Computed values

Formula & Space group & Case & Theory & Remark & Result \\
\hline
gaseous Ru(MeCp) & - & name: (methylcyclopentadienyl)ruthenium & ωB97M-V//ωB97X-D3(BJ) & not checked against measurements & adiabatic ionization energy 5.55 eV; E(neutral) − E(anion) with both at the neutral equilibrium geometry 0.32 eV \\
CH$_{3}$C(C)CHCCH$_{3}$(a) → CH$_{3}$C(C)CHCCH$_{2}$(a) + H(a) on the Ru(0001) facet & - & - & RPBE//rev-vdW-DF2 & not checked against measurements & reaction energy relative to isolated adsorbed species, without coadsorbate interactions -0.20 eV \\
AlN(10$\bar{1}$0) with all Al on-top sites singly occupied by NH$_{2}$ and all N on-top sites by H & - & band of the symmetric N-H stretch of weakly hydrogen-bonded NH2 bonded to Al (3 modes per cell) at the reacting site before the step N-H* + Hf(NEtMe)4 → N-Hf(NEtMe)3* + HNEtMe, 0.9 nm² cell & r²SCAN+rVV10 & - & intensity-weighted mean harmonic frequency 3447 cm-1; harmonic wavenumber ν̃ of the deuterated analogue (D instead of H) 2498 cm-1 \\
bilayer of GaSe-type Ga2SSe (Se-Ga-Ga-S from the bottom) on H-MoTe2 in AbA CaaC stacking & - & sites lettered from the bottom, anions in capitals, strained to a common lattice & HSE06 on r²SCAN+rVV10 geometries & not checked against measurements & VBM energy at K with the top-side vacuum level set to zero -5.424 eV; fraction of the VBM probability density in layer 1 from the bottom 100 %; fraction of the VBM probability density in layer 2 from the bottom 0.00 %; E$_{CBM}$(K) − E$_{vac}$ (top side) -4.091 eV; projected weight of the lowest-energy conduction band state on layer 1 from the bottom 100 %; projected weight of the lowest-energy conduction band state on layer 2 from the bottom 0.00 % \\
reactant-side complex (gas-phase protolysis, HfCl$_{4}$ + CH$_{3}$OH → Hf(CH$_{3}$O)Cl$_{3}$ + HCl) & - & singlet & PW6B95-D3(BJ)//ωB97X-D3(BJ) & not checked against measurements & 298 K enthalpy referenced to the isolated reactants -76.8 kJ mol⁻¹ \\
Si$_{0.5}$Ge$_{0.5}$(100)(2×1) with one H per dimer atom & - & etch step (*Si)2(*SiH)GeH + Cl2(g) → (*Si)2GeHCl + *SiHCl (Cl2 breaking the Ge-Si dimer bond), at a site where one Ge atom starts bonded to H at 1.54, Si at 2.40, Si at 2.41, Si at 2.44 Å, 1.22 nm² cell & rev-vdW-DF2//r²SCAN+rVV10 & not checked against measurements; one random arrangement of the alloy & E$_{ads}$ before reaction (negative = bound) -0.26 eV; reaction energy ΔE$_{r}$ from the isolated reactants to the product -2.95 eV; ΔE (separated reactants → product, best site) -3.10 eV \\
amorphous Si$_{3}$N$_{4}$ with surface densities of 4.3 NH$_{2}$ and 4.3 NH per nm² & - & bis(tert-butylimido)bis(dimethylamido)molybdenum adsorbed on a full inhibitor layer of acetylacetone (enol) (bound by Hacac + NH2* → C5H7O2* + NH3; 3.4 per nm²), 1.16 nm² cell, gas at 10 Pa & transition-state theory on optB88-vdW//r²SCAN+rVV10 & not checked against measurements; crowded by its periodic images; one patch of a glass that a learned potential made; the slab has a lower form; with estimated vibrations & lg θ$_{eq}$ for molecular adsorption at 250 °C, with no reactions considered -5.3 \\
reaction of adsorbed SiCH3 with adsorbed H to give adsorbed CH4 and adsorbed Si on the Si-terminated (112) surface of tetragonal MoSi2 & - & - & harmonic transition-state theory on r²SCAN+rVV10//rev-vdW-DF2 & the same calculation in rev-vdW-DF2 missed its lab check on barriers; the surface itself rearranges & log₁₀(k$_{1}$/s⁻¹), forward step, per site with θ = 1 for each adsorbed reactant, T = 200 °C -11.9; log₁₀(k$_{1}$/s⁻¹), forward step, per site with θ = 1 for each adsorbed reactant, T = 300 °C -7.5; log₁₀(k$_{1}$/s⁻¹), forward step, per site with θ = 1 for each adsorbed reactant, T = 400 °C -4.4; log10 of the reverse reaction rate per site in s⁻¹ at unit coverages and 300 °C -4.7 \\
bare (111) face of copper & - & reaction nPrCOOH → C4H7O2* + H* (by O-H scission; nPrCOOH = butanoic acid), 0.88 nm² cell, gas at 10 Pa & transition-state theory on r²SCAN+rVV10 & this method missed its lab check on sticking probabilities & Arrhenius activation energy for reaction from the adsorbed state (250 °C) 0.49 eV; base-10 logarithm of the Arrhenius A factor for reaction from the adsorbed precursor state in s⁻¹ at 250 °C 12.8; log10 of the rate constant from the adsorbed state in s⁻¹ at 250 °C 8.2; log10(k$_{rev}$/s⁻¹) at 250 °C 3.1; log10 of the reaction probability per surface collision at 250 °C -1.5 \\
isolated neutral As–Ir diatomic system & - & lowest electronic state found, spin-unrestricted & scalar-relativistic r²SCAN & - & number of excess majority-spin electrons at a distance of 0.8 Å 2; number of excess majority-spin electrons at a distance of 0.9 Å 2; number of excess majority-spin electrons at a distance of 1 Å 2; number of excess majority-spin electrons at a distance of 1.1 Å 2; number of excess majority-spin electrons at a distance of 1.2 Å 0.00; number of excess majority-spin electrons at a distance of 1.3 Å 0.00 \\
ZrCl$_{4}$ adsorbate on the (101) surface of α-cristobalite SiO$_{2}$ with a single silanol coverage of 4.9 per nm² & - & coverage 0.61 per nm², intact & RPBE-D3//r²SCAN+rVV10 & the same calculation in r2SCAN+rVV10 missed its lab check & E$_{ads}$ (negative for stable adsorption) -0.64 eV \\
H–Si(100)-2×1 (two H per dimer, one on each Si) & - & ordered monolayer of the alkene C8H8 (Si-H* + R-CH=CH2 → Si-CH2CH2R*, R = phenyl), 3.38 molecules per nm², 2 per cell & rev-vdW-DF2 & - & average number of bonds between adsorbate and surface, N$_{b}$ 1 per molecule; mean bond length between adsorbate C and surface Si 1.91 Å \\
In-substitutional Cu in freestanding ML InSe & - & - & rev-vdW-DF2 & not checked against measurements & formation energy when neutral (from fcc Cu and solid In) 1.57 eV \\
reaction of [Ga(C$_{2}$H$_{4}$NO$_{2}$)(H$_{2}$O)$_{4}$]²⁺ with C$_{2}$H$_{4}$NO$_{2}$⁻ in water to give [Ga(C$_{2}$H$_{4}$NO$_{2}$)$_{2}$(H$_{2}$O)$_{2}$]⁺ and 2 H$_{2}$O & - & ligand, in any protonation state: glycinate & ωB97M-V/SMD//B3LYP-D4 with no outer waters & this method missed its lab check; the method's mean absolute error on like measurements is 8.1 log units & log10 of the stability constant at 25 °C 19.7; ΔG° of reaction at 25 °C -112.6 kJ mol⁻¹ \\
non-crystalline HfO$_{2}$ with 6.7 surface OH groups per square nanometer & - & reaction [C2H3O2]* + HfCp2Cl2 → Cl* + [C2H3O2]Hf(C5H5)2Cl* (HfCp2Cl2 = dichlorobis(cyclopentadienyl)hafnium) at a full inhibitor layer of acetic acid (bound by AcOH + OH* → C2H3O2* + H2O; 6.7 per nm²), 1.19 nm² cell & optB88-vdW//r²SCAN+rVV10 & not checked against measurements; a higher saddle may lie on the way; an unconfirmed saddle; one patch of a glass that a learned potential made & apparent activation energy relative to the separated reactants 0.19 eV; reaction barrier from the adsorbed state 1.33 eV \\
non-crystalline InGaZnO$_{4}$ formed by cooling at 3 kelvin per picosecond & - & O atom (bonded to 2 In and 2 Zn; to 1 In and 2 Zn without the defect; 3.79 Å from the defect) at an O vacancy holding one H (charge +1; as H on metal; the missing O was bonded to 2 Ga and 1 Zn; nearest metals Ga at 1.7 Å, Zn at 1.8 Å, Ga at 2.1 Å, Zn at 3.6 Å and In at 3.6 Å) & r2SCAN & such values missed their lab check; a learned potential made the glass; includes a lasting rearrangement of the glass & C_Q(¹⁷O) -2.21 MHz; quadrupolar asymmetry 0.34 \\
gaseous TiCl4(PMe3) & - & name: tetrachloro(trimethylphosphine)titanium & ωB97M-V//ωB97X-D3(BJ) & not checked against measurements; far from the other functionals & EA_adiab 2.81 eV; anion vertical detachment energy 3.16 eV \\
gaseous RuO2F & - & name: fluorodioxoruthenium & ωB97M-V//ωB97X-D3(BJ) & - & contribution of ruthenium 4d atomic orbitals to the molecular orbital that loses an electron on vertical ionization 63 %; contribution of oxygen 2p atomic orbitals to the molecular orbital that loses an electron on vertical ionization 20 %; contribution of ruthenium 5s atomic orbitals to the molecular orbital that loses an electron on vertical ionization 11 %; contribution of fluorine 2p atomic orbitals to the molecular orbital that loses an electron on vertical ionization 4 %; rms radius of the orbital vacated by ionization without geometry relaxation 1.3 Å \\
amorphous InGaZnO_x (In/Ga/Zn molar ratio 1/3/2) & - & O atom (bonded to 2 Ga and 1 Zn; 2.76 Å from the defect) at interstitial H (charge -1; as H on metal; nearest metals Ga at 1.5 Å, Zn at 2.5 Å, In at 2.5 Å, Ga at 3.0 Å and Zn at 3.4 Å) & HSE06 on r²SCAN geometries & such values missed their lab check; a learned potential made the glass; usually not the lowest form at this charge & C_Q(¹⁷O) 5.91 MHz \\
the gas-phase dissociative ionization e⁻ + TiCl3(StBu) → TiCl3⁺ + StBu + 2 e⁻ & - & - & PBE0-D3(BJ)//ωB97X-D3(BJ) & not checked against measurements & E$_{th}$ (thermochemical, 0 K) 11.69 eV \\
Ni$_{5}$Sb$_{2}$ & No. 12 & r2SCAN structure, axes b < c < a & LAK + Boltzmann transport with a constant mean free path & not checked against measurements & orbital MR (B ⊥ I, Bλ = 100 T nm, three-axis average) 3.8 %; orbital MR (B ⊥ I, Bλ = 1000 T nm, three-axis average) 74 %; longitudinal orbital MR (three-axis average, field × mean free path = 100 T nm) 2.2 %; longitudinal orbital MR (three-axis average, field × mean free path = 1000 T nm) 32 % \\
isolated neutral Ta–Pt diatomic system & - & lowest electronic state found, the interaction energy over the bare nuclei's repulsion & scalar-relativistic r²SCAN & not checked against measurements & screening function of the repulsive pair potential at 0.45 Å 0.0412; screening function of the repulsive pair potential at 0.5 Å 0.0322; screening function of the repulsive pair potential at 0.6 Å 0.0195; screening function of the repulsive pair potential at 0.7 Å 0.0124; screening function of the repulsive pair potential at 0.8 Å 0.00807; screening function of the repulsive pair potential at 0.9 Å 0.00530 \\
phosphosilicate glass with one P to eight Si (modelled as Si32P4O74) & - & one CH4 molecule, at one cell's lowest site, centred 3.07 Å from the nearest atom of the undisturbed glass, closest contact H to O 2.73 Å & PBE0-D3(BJ) on r²SCAN+rVV10 geometries & not checked against measurements; the glass is a bond-switching model & incorporation energy relative to the isolated gas species (negative if bound) -0.29 eV \\
Ir(111) with one fcc-bound O atom per four top-layer Ir atoms (2×2 periodicity) & - & O atom (bonded to H and O, and to Ir of the surface; donating an H bond to O) of intact adsorbed H2O2, coverage 0.98 per nm² & r²SCAN on r²SCAN+rVV10 geometries & at best metastable, as a reacted form is lower & atoms-in-molecules (AIM) charge on O in the ground state -0.67 e; final-state Bader charge of O, including the core-hole charge -0.53 e; core-hole-induced increase in the adsorbate's Bader electron count (overestimates CT) 0.70 \\
wurtzite GaN & - & vacancy on the N sublattice, charge +3, no free-carrier scattering, 1e20 defects/cm³, 300 K, relaxation-time approximation & HSE06 (partly with r²SCAN force constants) + T-matrix and Boltzmann transport & the same calculation in r2SCAN missed its lab check on dopants that give free carriers; the defect's scattering is probably a little low; a lower structure may have been missed; this charge state may not be the stable one & upper cutoff frequency for 50% of the cumulative phonon thermal conductivity 1.8 THz; MFP below which phonons contribute 50% of the lattice thermal conductivity 830 nm \\
gaseous CoH(chd) & - & name: (1,3-cyclohexadiene)hydridocobalt & binary-encounter-Bethe (BEB) theory on Hartree-Fock orbitals with an ωB97M-V threshold & not checked against measurements; Hartree-Fock's electronic state may differ from DFT's & σ$_{ion}$ (total, electron impact, 50 eV) 15.2 Å²; σ$_{ion}$ (total, electron impact, 70 eV) 16.4 Å²; σ$_{ion}$ (total, electron impact, 100 eV) 16.2 Å²; σ$_{ion}$ (total, electron impact, 200 eV) 13.4 Å²; σ$_{ion}$ (total, electron impact, 500 eV) 8.17 Å²; σ$_{ion}$ (total, electron impact, 1000 eV) 5.06 Å² \\
amorphous In-Ga-Zn oxide (In:Ga:Zn = 4:1:1) & - & In atom (bonded to 6 O; 3.47 Å from the defect) at interstitial H (charge -1; as a hydroxyl; nearest metals Ga at 2.4 Å, In at 2.6 Å, In at 2.7 Å, In at 2.8 Å and In at 3.2 Å) & r2SCAN & not checked against measurements; a learned potential made the glass; metals trap two of the electrons, and in HSE06 such forms are almost never as stable as charge +1; includes a lasting rearrangement of the glass; without the cell's charged background, about 0.2 eV higher per unit of positive charge; with the core hole its sign may differ & In 1s binding energy shift in the initial-state approximation, relative to the In mean in the pristine film 0.20 eV; initial-state indium 1s core-electron binding energy minus that of the same atom without the defect 0.15 eV \\
otherwise Cl-saturated Ge(001)(2×1) & - & reaction SiH2Cl2(g) → SiH2Cl* + Cl* (dissociative adsorption) at the two atoms of one dimer (bare Ge and bare Ge), 2.56 nm² cell & transition-state theory on HSE06-D3(BJ)//r²SCAN+rVV10 with a ωB97M-V cluster correction & r2SCAN+rVV10 missed its lab check on barriers & log rate (base 10, s⁻¹ per free site) with the gas at 1 Torr as the initial state, at 300 °C 0.7; log rate (base 10, s⁻¹ per free site) with the gas at 1 Torr as the initial state, at 400 °C 0.7; log rate (base 10, s⁻¹ per free site) with the gas at 1 Torr as the initial state, at 500 °C 0.8; log10 k (s⁻¹) for barrier crossing from the adsorbed state, 300 °C 5.1; log10 k (s⁻¹) for barrier crossing from the adsorbed state, 400 °C 6.1; log10 k (s⁻¹) for barrier crossing from the adsorbed state, 500 °C 6.9 \\
clean TiN(100) & - & reaction [C4H9S]* + TiCl4 → Cl* + [C4H9S]TiCl3* at a full inhibitor layer of butanethiol (bound by BuSH → C4H9S* + ½ H2; 5.6 per nm²), 1.78 nm² cell & optB88-vdW//r²SCAN+rVV10 & not checked against measurements; a higher saddle may lie on the way; from a constrained structure, not a true saddle; the reference layer relaxed to a lower form; the top may be a constrained point on the way into the layer & apparent activation energy relative to the separated reactants 2.30 eV \\
the gas-phase dissociation Ga(OAc)3 → Ga(OAc)2 + OAc & - & - & ωB97M-V//ωB97X-D3(BJ) & not checked against measurements & dissociation energy at 0 K 4.66 eV \\
monoclinic ZrO$_{2}$ & No. 14 & germanium atom occupying a zirconium lattice site neighboring a missing oxygen atom, in its lowest form at each charge & r2SCAN & not checked against measurements & relaxation volume in charge state 0 3.0 Å3; rate of change of formation energy with (001) in-plane biaxial tensile strain at charge 0 -26 meV/%; dE_f/dε (uniaxial stress ∥ [100], tensile ε > 0, q = 0) 8 meV/% \\
gas-phase reaction AlMe2(OiPr) + HF → AlMe2F + iPrOH & - & - & ωB97M-V//PBE0-D3(BJ) & not checked against measurements & reaction enthalpy at 298 K -50.9 kJ mol⁻¹; Gibbs energy change on reaction at 298 K and 1 bar -62 kJ mol⁻¹; Gibbs energy change on reaction at 500 K and 1 bar -71 kJ mol⁻¹; Gibbs energy change on reaction at 700 K and 1 bar -80 kJ mol⁻¹ \\